Relaxed structures from a DFT study of an O dangling bond (backed by one Si) near the interface of SiO2 on Si0.5Ge0.5(001) strained to Si

They can include metastable forms and reference structures, such as a clean host or a free molecule. Learned potentials proposed many of the starting structures, and made any amorphous part.

A reaction's end (Ge44H8O69Si89), relaxed in r2SCAN:
210
Lattice="10.8886 0 0 0 10.8886 0 0.5626 0.159 30.5215" pbc="T T T"
O 2.866 8.154 0.136
O 8.379 2.664 0.254
Si 4.395 4.142 0.634
Si 1.693 7.081 0.589
Si 3.937 9.316 0.626
Si 1.318 1.235 0.707
Si 9.14 9.099 0.746
Si 7.283 1.538 0.764
Si 9.447 3.779 0.842
Si 7.502 7.345 0.76
Si 2.799 5.391 1.871
Ge 5.622 8.226 1.943
Ge 5.72 2.795 2.049
Si 8.312 5.492 1.997
Ge 0.14 8.227 1.964
Si 2.812 10.874 2.002
Si 8.28 10.817 2.118
Ge 0.107 2.63 2.176
Ge 4.206 6.761 3.307
Ge 4.219 1.384 3.36
Si 1.534 4.079 3.398
Ge 9.714 6.788 3.43
Si 1.491 9.549 3.43
Si 7.021 4.156 3.474
Si 6.88 9.549 3.485
Ge 9.622 1.261 3.559
Si 2.878 8.172 4.744
Si 2.89 2.762 4.791
Ge 5.558 5.431 4.833
Si 8.308 8.189 4.796
Si 8.323 2.761 4.856
Ge 0.173 5.393 4.854
Ge 0.147 10.806 4.931
Ge 5.533 10.895 4.872
Ge 1.551 1.38 6.226
Ge 6.965 1.392 6.249
Si 4.197 4.081 6.239
Ge 1.571 6.814 6.216
Ge 6.977 6.821 6.224
Si 4.157 9.507 6.22
Si 9.666 4.064 6.26
Si 9.614 9.482 6.274
Si 2.872 5.42 7.644
Si 8.303 5.406 7.622
Ge 0.152 8.167 7.644
Ge 5.58 8.211 7.635
Si 2.842 10.851 7.629
Si 8.292 10.864 7.646
Ge 0.163 2.741 7.668
Ge 5.588 2.771 7.659
Ge 4.184 1.355 9.018
Ge 9.653 6.764 9.034
Si 1.514 9.527 9.05
Ge 9.638 1.347 9.068
Si 1.551 4.08 9.057
Si 6.988 4.094 9.062
Ge 4.208 6.807 9.062
Si 6.952 9.547 9.055
Si 2.892 2.744 10.448
Si 8.304 8.169 10.397
Si 8.31 2.754 10.474
Ge 5.608 5.418 10.475
Ge 11.037 5.381 10.457
Si 2.859 8.208 10.454
Ge 11.028 10.842 10.48
Ge 5.556 10.891 10.451
Ge 1.545 6.779 11.848
Si 9.6 9.48 11.82
Ge 1.566 1.357 11.857
Ge 6.918 1.403 11.878
Si 4.226 4.071 11.87
Si 9.668 4.065 11.887
Ge 7.012 6.815 11.872
Si 4.174 9.57 11.86
Ge 10.964 8.116 13.213
Ge 5.592 8.245 13.204
Si 8.224 10.804 13.176
Ge 11.076 2.727 13.269
Si 2.915 5.413 13.258
Si 8.347 5.415 13.29
Si 2.87 10.888 13.326
Ge 5.567 2.795 13.377
Ge 9.61 1.246 14.505
Ge 4.275 6.849 14.628
Si 1.464 9.442 14.558
Si 1.599 4.076 14.658
Si 7.026 4.148 14.746
Si 6.921 9.539 14.676
Ge 4.179 1.395 14.827
Ge 9.649 6.778 14.764
Si 10.941 10.719 15.864
Si 8.382 2.657 15.968
Si 2.809 8.166 15.97
Ge 11.136 5.384 16.098
Ge 5.824 5.709 16.126
Si 8.274 8.236 16.084
Si 3.031 2.994 16.223
Ge 5.624 10.886 16.182
O 1.09 0.887 16.569
Si 10.088 3.604 17.25
Si 7.325 1.164 17.424
Si 4.243 4.598 17.365
Si 1.84 6.578 17.398
Si 3.984 9.6 17.363
Si 9.449 9.751 17.375
Si 0.814 1.997 17.718
O 2.307 2.65 17.713
Ge 6.956 7.182 17.779
O 3.078 5.632 17.915
O 8.422 10.927 17.919
H 3.069 10.552 18.053
O 5.028 3.97 18.647
H 9.661 3.994 18.606
O 6.824 2.007 18.73
O 1.126 7.207 18.721
O 10.01 8.959 18.702
Si 5.351 8.554 18.891
O 11.233 1.191 19.042
Si 6.342 3.404 19.391
O 7.565 4.478 19.422
O 9.613 6.412 19.475
Si 10.654 7.667 19.452
Si 8.029 6.029 19.66
O 5.956 9.848 19.729
O 4.769 7.529 20.043
Si 10.949 1.232 20.63
O 5.885 3.108 20.897
O 11.063 8.133 20.946
O 9.358 1.18 20.994
O 0.701 2.604 21.161
O 7.759 6.33 21.247
Si 5.66 10.413 21.225
O 4.668 0.795 21.281
O 0.725 10.774 21.257
O 3.29 2.986 21.492
Si 4.579 7.677 21.65
Si 4.739 2.348 21.738
O 7.059 10.901 21.844
O 1.616 4.97 21.902
Si 10.953 9.437 21.897
O 3.054 7.279 22.007
Si 8.616 0.258 22.115
Si 1.814 3.349 22.055
O 4.951 9.207 22.055
O 9.371 9.715 22.143
O 5.535 6.681 22.478
Si 7.03 6.114 22.685
Si 2.352 6.076 22.827
O 6.988 4.554 23.142
H 10.153 4.91 23.221
O 5.218 2.524 23.278
O 0.798 9.159 23.301
H 9.628 4.409 23.381
O 8.759 0.973 23.55
O 1.571 2.81 23.556
O 3.496 5.249 23.619
O 1.355 6.684 23.937
O 7.716 6.965 23.881
Si 6.214 3.5 24.109
H 2.007 3.23 24.304
Si 0.679 8.051 24.468
O 10.034 7.728 24.771
Si 8.11 1.211 25.002
O 7.227 2.567 24.952
O 5.353 4.359 25.179
Si 3.935 5.12 25.159
Si 8.593 7.213 25.218
O 7.206 10.805 25.419
O 2.759 4.207 25.814
O 4.054 6.575 25.837
O 1.376 8.597 25.801
O 9.339 1.438 26.028
O 8.72 5.811 26.036
O 7.972 8.368 26.18
O 5.452 8.834 26.204
Si 6.897 9.558 26.419
H 2.825 10.598 26.356
O 0.781 2.679 26.665
Si 4.563 7.668 26.919
Si 2.156 9.432 26.944
Si 2.056 3.562 27.118
Si 10.177 2.232 27.151
O 9.383 3.61 27.498
Si 8.989 5.188 27.507
O 3.274 8.409 27.566
O 3.149 2.62 27.841
O 5.31 4.169 27.926
O 6.93 10.178 27.922
O 5.441 6.85 28.02
O 1.648 4.774 28.094
O 1.106 9.948 28.065
O 10.209 6.036 28.192
O 5.412 1.464 28.253
O 10.368 1.184 28.379
O 7.628 5.353 28.36
Si 4.597 2.833 28.524
Si 6.041 5.461 28.606
Si 6.178 0.237 28.997
Si 0.602 5.535 29.058
Si 11.031 10.761 29.08
O 9.917 9.745 29.689
O 1.42 6.729 29.781
O 5.109 10.22 29.817
H 7.761 7.278 29.851
O 7.264 0.914 29.976
O 4.445 3.132 30.111
O 10.923 4.473 30.125
H 2.448 2.291 30.223
O 5.756 5.397 30.209
O 0.96 0.324 30.395

A reaction's end (Ge44H8O69Si89), relaxed in r2SCAN:
210
Lattice="10.8886 0 0 0 10.8886 0 0.5626 0.159 30.5215" pbc="T T T"
O 2.864 8.168 0.132
O 8.368 2.677 0.271
Si 4.391 4.14 0.615
Si 1.693 7.091 0.579
Si 3.939 9.329 0.619
Si 1.316 1.26 0.705
Si 9.139 9.115 0.736
Si 7.276 1.548 0.781
Si 7.499 7.358 0.76
Si 9.416 3.801 0.877
Si 2.797 5.395 1.858
Ge 5.617 8.236 1.942
Si 8.286 5.509 2.024
Ge 0.135 8.234 1.956
Si 2.811 10.89 1.995
Ge 5.707 2.805 2.053
Si 8.279 10.823 2.121
Ge 0.097 2.642 2.179
Ge 4.201 6.766 3.3
Ge 4.213 1.391 3.363
Si 1.531 4.089 3.393
Ge 9.71 6.801 3.433
Si 1.488 9.559 3.421
Si 6.999 4.165 3.487
Si 6.878 9.556 3.486
Ge 9.618 1.269 3.563
Si 2.872 8.18 4.736
Si 2.883 2.77 4.79
Ge 5.541 5.441 4.842
Si 8.304 8.198 4.8
Si 8.315 2.768 4.857
Ge 0.17 5.402 4.851
Ge 0.145 10.811 4.929
Ge 5.53 10.902 4.872
Ge 1.547 1.385 6.226
Si 4.186 4.087 6.244
Ge 1.568 6.822 6.213
Ge 6.971 6.828 6.225
Si 4.152 9.512 6.216
Ge 6.96 1.398 6.251
Si 9.662 4.071 6.257
Si 9.611 9.49 6.276
Si 2.864 5.428 7.646
Si 8.299 5.411 7.621
Ge 0.148 8.172 7.643
Ge 5.575 8.217 7.635
Si 2.839 10.856 7.627
Si 8.288 10.87 7.647
Ge 0.157 2.746 7.666
Ge 5.582 2.777 7.659
Ge 4.181 1.359 9.017
Ge 9.649 6.768 9.033
Si 1.51 9.531 9.048
Ge 9.634 1.352 9.068
Si 1.544 4.085 9.057
Si 6.984 4.098 9.061
Ge 4.204 6.811 9.061
Si 6.948 9.551 9.055
Si 2.887 2.748 10.446
Si 8.3 8.172 10.396
Si 8.305 2.757 10.473
Ge 5.604 5.421 10.473
Ge 11.032 5.385 10.457
Si 2.855 8.212 10.453
Ge 11.025 10.845 10.479
Ge 5.553 10.894 10.451
Ge 1.541 6.783 11.847
Si 9.598 9.482 11.819
Ge 1.563 1.359 11.855
Ge 6.917 1.404 11.878
Si 4.223 4.073 11.868
Si 9.663 4.067 11.886
Ge 7.009 6.817 11.87
Si 4.171 9.573 11.858
Ge 10.96 8.119 13.214
Ge 5.589 8.247 13.201
Si 8.224 10.806 13.178
Ge 11.071 2.728 13.265
Si 2.912 5.416 13.255
Si 8.343 5.417 13.288
Si 2.867 10.889 13.323
Ge 5.563 2.796 13.374
Ge 9.613 1.245 14.508
Ge 4.273 6.851 14.625
Si 1.462 9.445 14.559
Si 1.595 4.077 14.652
Si 7.024 4.146 14.743
Si 6.918 9.538 14.674
Ge 4.176 1.394 14.824
Ge 9.645 6.777 14.763
Si 10.939 10.716 15.871
Si 8.38 2.656 15.967
Si 2.809 8.168 15.968
Ge 11.132 5.382 16.095
Ge 5.821 5.707 16.119
Si 8.267 8.23 16.084
Si 3.027 2.995 16.214
Ge 5.622 10.886 16.179
O 1.084 0.872 16.598
Si 10.085 3.602 17.25
Si 7.324 1.16 17.421
Si 4.24 4.597 17.355
Si 1.837 6.577 17.392
Si 3.985 9.601 17.363
Si 9.442 9.742 17.373
Si 0.815 2.001 17.729
O 2.307 2.656 17.706
Ge 6.949 7.172 17.776
O 3.075 5.63 17.907
O 8.421 10.924 17.917
H 3.071 10.551 18.056
O 5.023 3.965 18.636
H 9.657 3.993 18.604
O 6.819 2 18.727
O 1.123 7.203 18.714
O 10.005 8.954 18.703
Si 5.343 8.538 18.887
O 0.368 1.225 19.077
Si 6.333 3.397 19.385
O 7.557 4.47 19.421
Si 10.647 7.656 19.445
O 9.608 6.399 19.457
Si 8.025 6.021 19.655
O 5.964 9.813 19.742
O 4.741 7.507 20.022
Si 10.935 1.205 20.654
O 5.87 3.1 20.888
O 11.052 8.105 20.945
O 9.337 1.122 20.98
O 7.772 6.321 21.246
Si 5.65 10.371 21.237
O 4.684 0.77 21.281
O 0.651 2.559 21.274
O 0.717 10.74 21.259
O 3.282 2.932 21.493
Si 4.546 7.639 21.631
Si 4.747 2.321 21.742
Si 10.955 9.401 21.905
O 7.051 10.829 21.882
O 1.579 4.887 21.997
O 3.027 7.207 21.978
O 4.9 9.173 22.043
Si 8.608 0.212 22.121
Si 1.831 3.274 22.115
O 9.377 9.679 22.175
O 5.532 6.663 22.447
Si 7.025 6.106 22.677
Si 2.354 6.022 22.855
O 6.997 4.547 23.137
O 5.25 2.499 23.27
O 0.82 9.122 23.298
O 8.774 0.972 23.534
O 1.859 2.703 23.628
H 9.828 3.794 23.61
O 3.539 5.237 23.615
O 7.699 6.962 23.879
H 10.168 4.324 24.008
O 1.38 6.655 23.972
Si 6.225 3.489 24.106
H 1.096 2.763 24.206
Si 0.685 8.023 24.473
O 10.033 7.697 24.738
O 7.254 2.568 24.947
Si 8.138 1.217 24.994
O 5.363 4.33 25.184
Si 3.968 5.137 25.158
Si 8.589 7.207 25.207
O 7.25 10.812 25.431
O 4.165 6.624 25.757
O 1.345 8.583 25.818
O 2.781 4.363 25.913
O 9.39 1.455 25.991
O 8.719 5.804 26.026
O 7.993 8.368 26.177
O 5.478 8.879 26.234
H 2.826 10.571 26.338
Si 6.935 9.571 26.435
O 0.805 2.714 26.59
Si 4.601 7.678 26.899
Si 2.164 9.41 26.941
Si 10.216 2.248 27.125
Si 2.08 3.581 27.115
O 9.409 3.612 27.488
Si 9.004 5.189 27.498
O 3.286 8.38 27.541
O 3.172 2.604 27.8
O 5.336 4.162 27.917
O 6.984 10.191 27.938
O 5.462 6.845 28.005
O 1.135 9.935 28.081
O 5.431 1.458 28.242
O 1.627 4.689 28.19
O 10.233 6.041 28.159
O 10.429 1.199 28.347
O 7.649 5.349 28.361
Si 4.611 2.826 28.501
Si 6.059 5.457 28.596
Si 6.196 0.24 28.999
Si 0.593 5.541 29.076
Si 11.056 10.768 29.074
O 9.922 9.772 29.681
O 1.427 6.745 29.764
O 5.123 10.215 29.806
H 7.76 7.275 29.853
O 7.264 0.925 29.991
O 4.447 3.129 30.089
H 2.436 2.323 30.222
O 10.862 4.548 30.172
O 5.762 5.394 30.198
O 0.972 0.337 30.394

A reaction's end (Ge44H8O69Si89), relaxed in HSE06:
210
Lattice="10.8886 0 0 0 10.8886 0 0.5626 0.159 30.5215" pbc="T T T"
O 2.872 8.162 0.155
O 8.364 2.678 0.292
Si 4.398 4.148 0.618
Si 1.701 7.087 0.597
Si 3.944 9.321 0.639
Si 1.327 1.237 0.707
Si 7.276 1.546 0.791
Si 7.513 7.355 0.784
Si 9.15 9.116 0.751
Si 9.414 3.798 0.893
Si 2.809 5.397 1.87
Si 8.289 5.504 2.045
Ge 0.14 8.23 1.972
Ge 5.626 8.23 1.956
Si 2.807 10.872 2.013
Ge 5.704 2.801 2.059
Si 8.28 10.82 2.129
Ge 0.106 2.629 2.175
Ge 4.207 6.764 3.313
Ge 4.21 1.385 3.369
Si 1.54 4.082 3.392
Ge 9.714 6.798 3.446
Si 1.49 9.55 3.44
Si 6.998 4.16 3.496
Si 6.883 9.552 3.494
Ge 9.622 1.266 3.567
Si 2.877 8.174 4.746
Si 2.884 2.767 4.795
Si 8.307 8.196 4.805
Si 8.317 2.765 4.859
Ge 0.177 5.392 4.852
Ge 5.543 5.437 4.851
Ge 0.144 10.807 4.936
Ge 5.531 10.898 4.875
Ge 1.549 1.382 6.23
Si 4.185 4.082 6.247
Ge 1.572 6.813 6.217
Ge 6.974 6.824 6.229
Si 4.154 9.509 6.221
Ge 6.964 1.392 6.252
Si 9.663 4.066 6.257
Si 9.609 9.486 6.281
Si 2.866 5.42 7.65
Si 8.303 5.405 7.619
Ge 0.15 8.166 7.639
Ge 5.576 8.214 7.636
Si 2.841 10.85 7.628
Si 8.289 10.865 7.648
Ge 0.157 2.742 7.666
Ge 5.584 2.772 7.657
Ge 4.183 1.355 9.014
Ge 9.65 6.764 9.03
Si 1.512 9.525 9.043
Ge 9.633 1.348 9.067
Si 1.546 4.08 9.056
Si 6.987 4.093 9.056
Ge 4.204 6.808 9.061
Si 6.95 9.548 9.054
Si 2.888 2.744 10.44
Si 2.852 8.209 10.448
Si 8.301 8.168 10.39
Ge 5.556 10.891 10.448
Si 8.303 2.754 10.469
Ge 5.606 5.416 10.466
Ge 11.034 5.383 10.453
Ge 11.026 10.839 10.471
Ge 1.566 1.352 11.845
Ge 1.54 6.781 11.845
Si 9.597 9.477 11.811
Si 4.166 9.571 11.849
Ge 6.918 1.401 11.878
Si 4.223 4.069 11.858
Si 9.661 4.065 11.875
Ge 7.009 6.813 11.862
Ge 11.071 2.725 13.247
Si 2.916 5.411 13.243
Ge 10.958 8.119 13.21
Ge 5.583 8.242 13.186
Si 8.227 10.798 13.169
Si 8.342 5.411 13.276
Si 2.867 10.884 13.315
Ge 5.558 2.792 13.367
Ge 9.619 1.242 14.493
Si 1.595 4.07 14.631
Ge 4.271 6.847 14.615
Si 1.465 9.445 14.555
Si 7.021 4.145 14.729
Si 6.912 9.532 14.657
Ge 4.171 1.387 14.816
Ge 9.637 6.773 14.751
Si 8.377 2.652 15.94
Si 10.936 10.711 15.861
Si 2.81 8.164 15.961
Ge 11.133 5.375 16.066
Ge 5.82 5.705 16.107
Si 8.244 8.217 16.067
Si 3.015 2.99 16.199
Ge 5.619 10.876 16.165
O 1.065 0.842 16.635
Si 10.079 3.599 17.218
Si 4.233 4.589 17.336
Si 9.424 9.73 17.337
Si 7.324 1.158 17.393
Si 1.835 6.565 17.37
Si 3.987 9.595 17.357
Si 0.803 2.005 17.728
O 2.292 2.656 17.684
Ge 6.936 7.167 17.774
O 3.072 5.622 17.885
O 8.42 10.922 17.883
H 3.072 10.55 18.04
O 5.024 3.955 18.609
H 9.642 4.008 18.562
O 6.822 2.004 18.692
O 1.107 7.187 18.684
O 9.994 8.933 18.653
Si 5.336 8.54 18.893
O 0.359 1.283 19.102
Si 6.333 3.392 19.359
O 7.553 4.465 19.402
O 9.598 6.395 19.445
Si 10.636 7.649 19.41
Si 8.02 6.012 19.648
O 5.957 9.814 19.743
O 4.738 7.518 20.035
Si 10.932 1.225 20.675
O 5.871 3.09 20.859
O 11.043 8.12 20.897
O 9.338 1.141 21.01
O 7.769 6.301 21.239
Si 5.651 10.376 21.235
O 0.71 10.747 21.247
O 4.682 0.771 21.274
O 0.65 2.561 21.326
O 3.287 2.942 21.465
Si 4.555 7.652 21.643
Si 4.747 2.324 21.718
Si 10.948 9.399 21.872
O 7.053 10.836 21.872
O 1.601 4.903 21.975
O 3.041 7.22 21.996
O 4.905 9.186 22.049
Si 8.606 0.211 22.129
Si 1.851 3.295 22.11
O 9.375 9.679 22.152
O 5.553 6.689 22.457
Si 7.037 6.11 22.678
Si 2.356 6.033 22.857
O 6.984 4.557 23.147
O 5.243 2.508 23.244
O 0.818 9.091 23.249
O 8.767 0.933 23.559
O 1.905 2.772 23.636
O 3.533 5.253 23.627
O 7.742 6.955 23.868
O 1.361 6.65 23.961
Si 6.209 3.489 24.096
H 1.113 2.65 24.157
Si 0.692 8.03 24.455
H 1.154 0.476 24.581
H 0.459 0.52 24.839
O 10.045 7.739 24.771
O 7.237 2.561 24.925
Si 8.122 1.217 25.005
O 5.337 4.304 25.181
Si 3.959 5.137 25.167
Si 8.605 7.218 25.21
O 7.238 10.821 25.466
O 4.189 6.618 25.762
O 1.394 8.613 25.766
O 2.767 4.393 25.938
O 9.37 1.49 25.998
O 8.747 5.819 26.03
O 7.975 8.37 26.169
O 5.469 8.88 26.261
H 2.867 10.577 26.389
Si 6.924 9.571 26.453
O 0.799 2.728 26.623
Si 4.596 7.67 26.913
Si 2.171 9.409 26.936
Si 10.208 2.26 27.14
Si 2.077 3.593 27.132
O 9.406 3.624 27.505
Si 9.015 5.204 27.503
O 3.27 8.358 27.541
O 3.184 2.621 27.797
O 5.367 4.153 27.927
O 5.448 6.837 28.021
O 1.108 9.918 28.05
O 6.972 10.185 27.958
O 1.63 4.682 28.224
O 10.246 6.044 28.17
O 10.414 1.185 28.339
O 5.423 1.456 28.268
O 7.657 5.38 28.354
Si 4.617 2.834 28.509
Si 6.069 5.458 28.603
Si 6.192 0.239 29.019
Si 0.594 5.542 29.096
Si 11.056 10.759 29.061
O 9.934 9.77 29.698
O 1.432 6.736 29.791
O 5.126 10.22 29.836
H 7.782 7.261 29.879
O 7.262 0.926 30.004
O 4.438 3.154 30.089
O 10.847 4.562 30.191
O 5.782 5.39 30.203
H 2.49 2.301 30.253
O 0.999 0.336 30.358

A reaction's end (Ge44H8O69Si89), relaxed in HSE06:
210
Lattice="10.8886 0 0 0 10.8886 0 0.5626 0.159 30.5215" pbc="T T T"
O 2.871 8.159 0.152
O 8.365 2.674 0.293
Si 4.399 4.146 0.618
Si 1.701 7.082 0.592
Si 3.942 9.319 0.636
Si 1.322 1.237 0.711
Si 7.277 1.543 0.793
Si 7.509 7.351 0.783
Si 9.143 9.114 0.753
Si 9.414 3.795 0.893
Si 2.811 5.396 1.87
Si 8.288 5.501 2.044
Ge 0.138 8.226 1.966
Ge 5.624 8.229 1.955
Si 2.805 10.87 2.011
Ge 5.703 2.799 2.059
Si 8.279 10.819 2.133
Ge 0.107 2.632 2.179
Ge 4.205 6.764 3.314
Ge 4.207 1.384 3.368
Si 1.54 4.084 3.394
Ge 9.713 6.797 3.443
Si 1.487 9.546 3.436
Si 6.997 4.158 3.496
Si 6.88 9.551 3.496
Ge 9.622 1.266 3.568
Si 2.875 8.174 4.746
Si 2.884 2.766 4.795
Si 8.306 8.195 4.804
Si 8.316 2.765 4.859
Ge 0.176 5.394 4.853
Ge 5.542 5.436 4.85
Ge 0.144 10.805 4.935
Ge 5.528 10.898 4.875
Ge 1.548 1.381 6.229
Si 4.184 4.082 6.247
Ge 1.57 6.814 6.218
Ge 6.973 6.824 6.229
Si 4.152 9.509 6.221
Ge 6.962 1.393 6.252
Si 9.662 4.067 6.257
Si 9.607 9.486 6.28
Si 2.865 5.421 7.65
Si 8.301 5.406 7.619
Ge 0.148 8.168 7.64
Ge 5.575 8.215 7.635
Si 2.84 10.851 7.628
Si 8.287 10.865 7.648
Ge 0.156 2.743 7.665
Ge 5.583 2.774 7.657
Ge 4.181 1.357 9.015
Ge 9.648 6.765 9.03
Si 1.51 9.527 9.043
Ge 9.632 1.349 9.066
Si 1.544 4.081 9.056
Si 6.985 4.095 9.057
Ge 4.203 6.809 9.061
Si 6.948 9.548 9.054
Si 2.886 2.745 10.441
Si 2.851 8.211 10.448
Si 8.299 8.17 10.39
Ge 5.554 10.893 10.448
Si 8.302 2.755 10.469
Ge 5.605 5.418 10.467
Ge 11.032 5.384 10.453
Ge 11.024 10.841 10.472
Ge 1.563 1.355 11.847
Ge 1.539 6.783 11.844
Si 9.595 9.48 11.811
Si 4.165 9.574 11.849
Ge 6.916 1.403 11.877
Si 4.221 4.071 11.858
Si 9.659 4.067 11.876
Ge 7.007 6.816 11.863
Ge 11.067 2.727 13.249
Si 2.914 5.413 13.242
Ge 10.957 8.122 13.208
Ge 5.582 8.247 13.187
Si 8.225 10.8 13.17
Si 8.34 5.414 13.276
Si 2.865 10.886 13.315
Ge 5.556 2.794 13.367
Ge 9.614 1.245 14.497
Si 1.591 4.074 14.629
Ge 4.269 6.851 14.613
Si 1.462 9.449 14.554
Si 7.019 4.146 14.728
Ge 9.637 6.778 14.75
Si 6.911 9.537 14.66
Ge 4.17 1.39 14.817
Si 8.372 2.655 15.945
Si 10.935 10.716 15.863
Si 2.807 8.167 15.959
Ge 11.131 5.38 16.065
Ge 5.82 5.71 16.102
Si 8.248 8.224 16.067
Si 3.013 2.995 16.195
Ge 5.618 10.881 16.169
O 1.067 0.851 16.627
Si 10.077 3.606 17.216
Si 4.231 4.595 17.328
Si 9.426 9.736 17.344
Si 7.321 1.162 17.403
Si 1.833 6.57 17.37
Si 3.986 9.593 17.357
Si 0.802 2.011 17.723
O 2.291 2.663 17.682
Ge 6.943 7.166 17.769
O 3.071 5.627 17.882
O 8.418 10.925 17.888
H 3.073 10.544 18.047
O 5.025 3.959 18.597
H 9.642 4.014 18.562
O 6.819 2.006 18.705
O 1.107 7.191 18.686
O 9.995 8.938 18.66
Si 5.341 8.534 18.886
O 0.354 1.286 19.093
Si 6.325 3.398 19.362
O 7.55 4.468 19.407
Si 10.64 7.655 19.418
O 9.601 6.401 19.454
Si 8.023 6.014 19.65
O 5.959 9.813 19.732
O 4.753 7.509 20.031
Si 10.923 1.237 20.666
O 5.842 3.114 20.858
O 11.056 8.128 20.904
O 9.328 1.15 20.996
O 4.684 0.781 21.249
O 7.769 6.307 21.239
Si 5.647 10.381 21.219
O 0.702 10.761 21.242
O 0.637 2.579 21.308
O 3.266 2.929 21.515
Si 4.562 7.65 21.637
Si 4.738 2.325 21.724
Si 10.942 9.415 21.87
O 7.045 10.841 21.863
O 1.581 4.902 22.019
O 3.048 7.209 21.984
O 4.897 9.191 22.033
Si 8.599 0.215 22.113
Si 1.822 3.29 22.136
O 9.363 9.68 22.126
O 5.56 6.701 22.466
Si 7.043 6.114 22.68
Si 2.36 6.04 22.868
O 6.991 4.561 23.147
O 5.261 2.5 23.243
O 0.794 9.134 23.264
O 8.769 0.928 23.544
O 3.537 5.252 23.632
O 1.835 2.733 23.652
H 3.434 10.69 23.775
O 7.757 6.957 23.867
H 3.121 0.431 24.018
O 1.389 6.693 23.972
Si 6.223 3.484 24.095
H 1.073 2.782 24.228
Si 0.698 8.064 24.465
O 10.059 7.738 24.788
O 7.255 2.559 24.922
Si 8.135 1.209 24.995
O 5.347 4.297 25.179
Si 3.97 5.13 25.169
Si 8.614 7.217 25.213
O 7.248 10.817 25.46
O 4.196 6.609 25.77
O 1.396 8.667 25.768
O 2.776 4.378 25.932
O 9.392 1.472 25.979
O 8.75 5.814 26.028
O 7.979 8.367 26.171
O 5.473 8.877 26.26
Si 6.929 9.57 26.451
H 2.873 10.607 26.456
O 0.811 2.71 26.598
Si 4.603 7.667 26.915
Si 2.179 9.422 26.961
Si 10.219 2.245 27.123
Si 2.082 3.58 27.125
O 9.42 3.614 27.487
Si 9.019 5.191 27.497
O 3.273 8.351 27.54
O 3.184 2.611 27.799
O 5.36 4.152 27.926
O 5.459 6.836 28.023
O 6.974 10.185 27.955
O 1.111 9.9 28.085
O 1.621 4.668 28.212
O 10.244 6.035 28.17
O 10.426 1.18 28.33
O 5.427 1.456 28.271
O 7.66 5.359 28.349
Si 4.616 2.83 28.511
Si 6.072 5.452 28.602
Si 6.194 0.236 29.018
Si 0.595 5.531 29.093
Si 11.05 10.756 29.072
O 9.918 9.774 29.701
O 1.44 6.723 29.784
O 5.127 10.216 29.833
H 7.78 7.257 29.878
O 7.264 0.92 30.006
O 4.434 3.153 30.09
H 2.484 2.29 30.246
O 10.851 4.554 30.191
O 5.787 5.384 30.203
O 0.976 0.339 30.377
